Simulation summary

formula; space group; functional; result
ordered MgS0.2Se0.8; Immm, No. 71; r2SCAN; volume 19.8 Å³/atom
NbRuAs; F-43m, No. 216; HSE06; calculated smallest direct gap 2.520 eV